Calculated properties

DFT-PBEsol predicts that tetragonal BaFGaSi (P4/nmm, No. 129) (on the lattice of BaAlSiF) (remark: doubtful) has an electronic DOS in a window of about ±0.2 eV centered on the Fermi energy of 0.113 states/eV per atom.
optPBE-vdW gives rhombohedral FeNaO₆Pb₂ (R3, No. 146) a magnetization M of 0.17 μB per atom.
MACE-MPA-0 (machine-learned potential) predicts that trigonal BaGe₂ScZn₂ (P3̄m1, No. 164) has a formation energy of -0.50 eV atom⁻¹.
DFT-HSE06 gives trigonal Hf₆N₂O (P3̄1m, No. 162) (remark: doubtful: it includes the strain energy of another functional's geometry) a formation energy of -1.46 eV atom⁻¹.
r²SCAN+SOC gives tetragonal Pt₅Sn₂ (P4/mmm, No. 123) an electronic DOS in a window of about ±0.2 eV centered on the Fermi energy of 0.229 states/eV per atom.
DFT-PBEsol gives monoclinic BaN₂Se₂Sr₄ (C2/m, No. 12) (remark: without LO-TO splitting) a highest Γ-point phonon frequency of 375 cm⁻¹.
PET-OMAD-S (machine-learned potential) gives cubic ordered W₀.₇₅Mo₀.₂₅ (Pm3̄n, No. 223) a speed of sound (longitudinal, polycrystalline) of 5.235 km/s, a polycrystalline shear wave velocity of 2.748 km/s and a Debye temperature from elastic wave velocities of 364.4 K.
DFT (LDA) predicts that trigonal Mo₃Se₄Te₄W (P3m1, No. 156) (+1.12% shear strain between [1-100] and [11-20]) has a calculated Eg^dir of 0.544 eV.
DFT-HSE06 predicts that monoclinic Br₄Cl₂NaRbTe (C2, No. 5) has a lowest zone-center optical phonon frequency (negative if imaginary) of 18.57 cm⁻¹.
DFT-HSE06 predicts that YSH (P63/mmc) (+2% biaxial strain in the (11-20) plane) has a calculated Eg^dir of 2.863 eV, an energy relative to the unstrained structure of 7.665 meV per atom and an average of the two in-plane principal stresses (tension taken as positive) of 3.936 GPa.
LDA (VWN) predicts that tetragonal CoHf₂ (I4/mcm, No. 140) has an electronic DOS in a window of about ±0.2 eV centered on the Fermi energy of 1.035 states/eV per atom.
DFT-r2SCAN gives triclinic GeIn₄O₁₄Si₃ (P1, No. 1) (remark: doubtful: the cell isn't fully relaxed) an effective mass of electrons of 0.35 m_e.
DFT-r2SCAN predicts that hexagonal vanadium disilicide (+2.25% shear strain between [11-20] and [1-100]) (remark: without LO-TO splitting) has a highest Γ-point phonon frequency of 430 cm⁻¹.
DFT-HSE06 gives TiAg (Pmma) an electronic DOS in a window of about ±0.2 eV centered on the Fermi energy of 0.587 states/eV per atom, a spin polarization near EF of -7.66 % and a max. atomic spin moment ms of 1.271 Bohr magnetons.
GFN1-xTB (tight binding) predicts that GaAl4BP6 (Cm) has a Debye temperature from elastic wave velocities of 479.9 K.
DFT-PBEsol gives rhombohedral BBa₂IN₂ (R3̄m, No. 166) a formation energy of -1.39 eV atom⁻¹.